With r2SCAN+U, we obtain for Pb2TiReO6 in Imma, no. 74 a net spin moment of 0.19 μ_B/atom.

With HSE06 hybrid DFT, we obtain for YBiWO6 in C2/m, no. 12 a net spin moment of 0.00 μ_B/atom.

Calculations on MgVO2(OH)2 in Cc, no. 9 with r2SCAN+D3 yield a net spin moment of 0.12 μ_B/atom.

Calculations on NaLaOs4P4 in P4/mmm, no. 123 with r2SCAN+rVV10 yield a net spin moment of 0.00 μ_B/atom.

Calculations on K2MgCdBr6 in P21/c, no. 14 with r2SCAN meta-GGA yield a net spin moment of 0.00 μ_B/atom.

With r2SCAN+U, we obtain for Sm4Ni4O11 in P-1 (remark: 4f moments left out) a net spin moment of 0.21 μ_B/atom.

With r2SCAN meta-GGA, we obtain for Cs4K2(O2)3 in Immm a net spin moment of 0.00 μ_B/atom.

With r2SCAN meta-GGA, we obtain for Sr(N3)2 (strontium azide) in I4/mcm, no. 140 a net spin moment of 0.00 μ_B/atom.

Calculations on CsFeP in P4/nmm, no. 129 with r2SCAN meta-GGA yield a net spin moment of 0.00 μ_B/atom.

Calculations on SiF4 (tetrafluorosilane) in I-43m, no. 217 with r2SCAN+D4 yield a net spin moment of 0.00 μ_B/atom.

With DFT (PBE), we obtain for TiNiCu in I4mm, no. 107 a net spin moment of 0.00 μ_B/atom.

Calculations on EuTl3 in C2/m, no. 12 with r2SCAN meta-GGA yield a net spin moment of 0.00 μ_B/atom.

With r2SCAN+rVV10, we obtain for BaB2O4 (barium borate) in Pbcn, no. 60 a net spin moment of 0.00 μ_B/atom.

Calculations on Mg5Tl in R32, no. 155 with r2SCAN meta-GGA yield a net spin moment of 0.00 μ_B/atom.

Calculations on Rb2PdS3 in P21/m, no. 11 with optB86b-vdW yield a net spin moment of 0.00 μ_B/atom.

Calculations on LiCuF4 in P21/c, no. 14 with r2SCAN meta-GGA yield a net spin moment of 0.00 μ_B/atom.

With r2SCAN+rVV10, we obtain for TiSiSe3 in P-1, no. 2 a net spin moment of 0.00 μ_B/atom.

Calculations on BaLaCuSe3 in Cmcm, no. 63 with DFT (PBE) yield a net spin moment of 0.00 μ_B/atom.

With r2SCAN+U, we obtain for V2ReBr8 in P2 a net spin moment of 0.00 μ_B/atom.

With r2SCAN+U, we obtain for SrAcMnFeO6 in F-43m, no. 216 a net spin moment of 0.80 μ_B/atom.

With r2SCAN+D3, we obtain for senarmontite (diantimony trioxide) a net spin moment of 0.00 μ_B/atom.

With r2SCAN+rVV10, we obtain for Rb3ZnCl5 in Fm-3m, no. 225 a net spin moment of 0.00 μ_B/atom.

Calculations on Na2BeB2O5 in C2/c, no. 15 with r2SCAN meta-GGA yield a net spin moment of 0.00 μ_B/atom.

With r2SCAN meta-GGA, we obtain for K3LuF6 in P21/c, no. 14 a net spin moment of 0.00 μ_B/atom.

With r2SCAN meta-GGA, we obtain for SiAs (silicon arsenide) in P2/m, no. 10 a net spin moment of 0.00 μ_B/atom.

Calculations on LiGaO2 (lithium gallium oxide) in P3121, no. 152 with r2SCAN meta-GGA yield a net spin moment of 0.00 μ_B/atom.

Calculations on Rb2CuRhI6 in Fm-3m, no. 225 with r2SCAN+rVV10 yield a net spin moment of 0.00 μ_B/atom.

Calculations on Li2SnS3 in C2/c with r2SCAN meta-GGA yield a net spin moment of 0.00 μ_B/atom.

With DFT (PBE), we obtain for ErOBr in R-3m, no. 166 (remark: 4f moments left out) a net spin moment of 0.00 μ_B/atom.

Calculations on CsKBe2V2O8 in P-3m1, no. 164 with r2SCAN+rVV10 yield a net spin moment of 0.00 μ_B/atom.

Calculations on RbCoVO4 in P63, no. 173 with r2SCAN+U yield a net spin moment of 0.00 μ_B/atom.

Calculations on SrCa2Cl6 in C2/c, no. 15 with r2SCAN meta-GGA yield a net spin moment of 0.00 μ_B/atom.